{"formula": "Ti2Zn", "sg": "#194", "case": "lattice fixed to that of Ti2Al", "xc": "PBEsol+SOC", "DOS within ~0.2 eV of EF [states/eV per atom]": 1.656, "maximum site-projected spin moment [μB]": 0.287, "highest atom-resolved orbital moment mL in absolute value [μB]": 0.005}
{"formula": "ZrNiGeSi", "sg": "#31", "xc": "r2SCAN+SOC", "DOS within ~0.2 eV of EF [states/eV per atom]": 0.257}
{"formula": "ordered TiS0.5Se1.5", "sg": "#6", "case": "-1.5% strain applied along the [100] axis", "xc": "rVV10", "DOS within ~0.2 eV of EF [states/eV per atom]": 0.283, "strain energy [meV/atom]": 0.626, "uniaxial stress σ (positive in tension) [GPa]": -0.673}
{"formula": "CuHfSn", "sg": "P63mc", "xc": "DFT-PBEsol", "DOS within ~0.2 eV of EF [states/eV per atom]": 0.350, "intraband plasma frequency ωp (isotropic average) [eV]": 3.145, "basal-plane Drude plasma energy ħω_p [eV]": 2.232, "intraband plasma frequency ωp (E ∥ c) [eV]": 4.439, "direction-averaged resistivity scaling figure of merit (ρ0λ) [10⁻¹⁶ Ω m²]": 22.95, "ρ0λ within the basal plane [10⁻¹⁶ Ω m²]": 42.83}
{"formula": "PtSiP2", "sg": "#115", "case": "lattice fixed to that of NiSiP2", "xc": "DFT-PBEsol", "DOS within ~0.2 eV of EF [states/eV per atom]": 0.272, "mean Fermi speed [10⁵ m/s]": 6.160, "intraband plasma frequency ωp (isotropic average) [eV]": 4.346, "basal-plane Drude plasma energy ħω_p [eV]": 4.662, "intraband plasma frequency ωp (E ∥ c) [eV]": 3.631, "direction-averaged resistivity scaling figure of merit (ρ0λ) [10⁻¹⁶ Ω m²]": 18.27}
{"formula": "NiCu4", "sg": "#87", "case": "(001) in-plane biaxial strain of +1.2%", "xc": "r2SCAN+rVV10", "DOS within ~0.2 eV of EF [states/eV per atom]": 0.408, "strain energy [meV/atom]": 1.486, "mean in-plane stress (negative in compression) [GPa]": 1.728}
{"formula": "Pt2CuAl", "sg": "P4/mmm", "xc": "DFT (LDA)", "DOS within ~0.2 eV of EF [states/eV per atom]": 0.182, "mean Fermi speed [10⁵ m/s]": 5.916}
{"formula": "AuInSn2", "sg": "#99", "xc": "DFT (LDA)", "DOS within ~0.2 eV of EF [states/eV per atom]": 0.454}
{"formula": "Sn2Te3", "sg": "#164", "xc": "DFT-HSE06", "DOS within ~0.2 eV of EF [states/eV per atom]": 0.405}
{"formula": "ZrHfRu", "sg": "#107", "xc": "DFT-r2SCAN", "DOS within ~0.2 eV of EF [states/eV per atom]": 0.916, "mean Fermi speed [10⁵ m/s]": 3.422, "intraband plasma frequency ωp (isotropic average) [eV]": 4.470, "basal-plane Drude plasma energy ħω_p [eV]": 5.020, "intraband plasma frequency ωp (E ∥ c) [eV]": 3.090, "direction-averaged resistivity scaling figure of merit (ρ0λ) [10⁻¹⁶ Ω m²]": 10.28}
{"formula": "HfSnSe2Te2", "sg": "#164", "xc": "r2SCAN+D3(BJ)", "DOS within ~0.2 eV of EF [states/eV per atom]": 0.138}
{"formula": "CoMo3", "sg": "Immm", "case": "+1% uniaxial strain along [001]", "xc": "r2SCAN+rVV10", "DOS within ~0.2 eV of EF [states/eV per atom]": 0.739, "mean Fermi speed [10⁵ m/s]": 4.589, "degree of spin polarisation around EF [%]": 6.62, "maximum site-projected spin moment [μB]": 1.859, "strain energy [meV/atom]": 1.058, "uniaxial stress σ (positive in tension) [GPa]": 2.496}
{"formula": "V2Fe", "sg": "#164", "xc": "HISS", "DOS within ~0.2 eV of EF [states/eV per atom]": 0.221}
{"formula": "Sr4Pt", "sg": "#10", "xc": "DFT-PBEsol", "DOS within ~0.2 eV of EF [states/eV per atom]": 0.662, "Voigt–Reuss–Hill shear modulus [GPa]": 8.33, "E_Hill [GPa]": 21.33, "Hill-averaged Poisson ratio": 0.280, "longitudinal wave speed cL in a polycrystal [km s⁻¹]": 2.562, "polycrystalline transverse sound velocity [km s⁻¹]": 1.416}
{"formula": "W3VC4", "sg": "#187", "xc": "DFT-r2SCAN", "DOS within ~0.2 eV of EF [states/eV per atom]": 0.362}
{"formula": "CaCdSi", "sg": "#194", "xc": "DFT-HSE06", "DOS within ~0.2 eV of EF [states/eV per atom]": 0.068, "Voigt–Reuss–Hill shear modulus [GPa]": 35.44, "E_Hill [GPa]": 85.92, "stiffness matrix element C11 [GPa]": 132.0, "stiffness matrix element C12 [GPa]": 49.16, "stiffness matrix element C13 [GPa]": 22.75}
{"formula": "ZrRh2Ag", "sg": "P4/mmm", "xc": "DFT-HSE06", "DOS within ~0.2 eV of EF [states/eV per atom]": 0.508, "mean Fermi speed [10⁵ m/s]": 4.742, "Voigt–Reuss–Hill shear modulus [GPa]": 86.75, "E_Hill [GPa]": 225.8, "stiffness matrix element C11 [GPa]": 274.2, "stiffness matrix element C12 [GPa]": 122.3}
{"formula": "SrLi2", "sg": "#191", "xc": "DFT-PBEsol", "DOS within ~0.2 eV of EF [states/eV per atom]": 0.671, "mean Fermi speed [10⁵ m/s]": 5.497, "intraband plasma frequency ωp (isotropic average) [eV]": 4.297, "basal-plane Drude plasma energy ħω_p [eV]": 4.598, "intraband plasma frequency ωp (E ∥ c) [eV]": 3.620, "direction-averaged resistivity scaling figure of merit (ρ0λ) [10⁻¹⁶ Ω m²]": 17.25}
{"formula": "Y3Au2Ga", "sg": "P4/mmm", "xc": "DFT-PBEsol", "DOS within ~0.2 eV of EF [states/eV per atom]": 0.604, "Voigt–Reuss–Hill shear modulus [GPa]": 35.08, "E_Hill [GPa]": 92.73, "stiffness matrix element C11 [GPa]": 124.1, "stiffness matrix element C12 [GPa]": 65.49, "stiffness matrix element C13 [GPa]": 70.35}
{"formula": "FePt2Ni", "sg": "#123", "xc": "r2SCAN+rVV10", "DOS within ~0.2 eV of EF [states/eV per atom]": 0.598, "mean Fermi speed [10⁵ m/s]": 4.297, "degree of spin polarisation around EF [%]": -54.71, "maximum site-projected spin moment [μB]": 3.445}
{"formula": "LiSi2Sb3", "sg": "Imm2", "xc": "r2SCAN+SOC", "DOS within ~0.2 eV of EF [states/eV per atom]": 0.090}
{"formula": "AgAu2Al", "sg": "#8", "case": "lattice fixed to that of MgAu2Al", "xc": "DFT-PBEsol", "DOS within ~0.2 eV of EF [states/eV per atom]": 0.302, "mean Fermi speed [10⁵ m/s]": 9.752, "intraband plasma frequency ωp (isotropic average) [eV]": 7.297, "direction-averaged resistivity scaling figure of merit (ρ0λ) [10⁻¹⁶ Ω m²]": 10.15}
{"formula": "Zn4GaGe", "sg": "#47", "xc": "r2SCAN+SOC", "DOS within ~0.2 eV of EF [states/eV per atom]": 0.292}
{"formula": "YPt3P", "sg": "#99", "xc": "WC", "DOS within ~0.2 eV of EF [states/eV per atom]": 0.458}
{"formula": "ZrCr2", "sg": "#227", "case": "lattice fixed to that of TaCr2", "xc": "DFT-PBEsol", "DOS within ~0.2 eV of EF [states/eV per atom]": 0.648, "maximum site-projected spin moment [μB]": 0.000}
{"formula": "BaSrZn2SiGa", "sg": "#156", "xc": "vdW-DF2", "remark": "doubtful: the average over energy may be far from the value at the Fermi level itself, and can even change the other way", "DOS within ~0.2 eV of EF [states/eV per atom]": 0.655}
{"formula": "Sr2Si3Al", "sg": "#187", "case": "lattice fixed to that of Sr2Ga3Al", "xc": "DFT-r2SCAN", "remark": "doubtful", "DOS within ~0.2 eV of EF [states/eV per atom]": 0.449}
{"formula": "PtSi2", "sg": "Fm-3m", "xc": "vdW-DF2", "DOS within ~0.2 eV of EF [states/eV per atom]": 0.389, "mean Fermi speed [10⁵ m/s]": 6.746, "intraband plasma frequency ωp (isotropic average) [eV]": 5.482, "direction-averaged resistivity scaling figure of merit (ρ0λ) [10⁻¹⁶ Ω m²]": 13.00}
{"formula": "ScIrGa", "sg": "#187", "xc": "DFT (LDA)", "DOS within ~0.2 eV of EF [states/eV per atom]": 0.589, "mean Fermi speed [10⁵ m/s]": 4.670}
{"formula": "GdCuMnGe2", "sg": "#119", "xc": "DFT (LDA)", "DOS within ~0.2 eV of EF [states/eV per atom]": 0.604, "degree of spin polarisation around EF [%]": -22.22, "maximum site-projected spin moment [μB]": 6.955}
{"formula": "Ba2Zn3Si", "sg": "#187", "xc": "optPBE-vdW", "DOS within ~0.2 eV of EF [states/eV per atom]": 0.579}
{"formula": "InSbTe3", "sg": "#160", "case": "+3% shear deformation between [1-100] and [0001]", "xc": "rVV10", "DOS within ~0.2 eV of EF [states/eV per atom]": 0.163, "strain energy [meV/atom]": 0.175, "σ_shear [GPa]": 0.051}